First-principles data

Q: What does r2SCAN give for the (11$\bar{2}$0) surface of ordered Hf$_{0.5}$Zr$_{0.5}$ in P$\bar{6}$m2 (6.3 Å film) (remark: doubtful)?
A: The density of states within about 0.2 eV of the Fermi level is 0.855 states/eV per atom.